In2AlAs3 (space group C2) / r2SCAN+D3(BJ) / atomic volume: 26 Å3/atom
CoAsP (space group P21/c) / DFT (r2SCAN) / atomic volume: 14 Å3/atom
Ga2GeS (space group I-42d) / SevenNet-0 (machine-learned potential) / atomic volume: 23 Å3/atom
Ga2Ti3N (space group P4_132) / DFT (r2SCAN) / atomic volume: 13 Å3/atom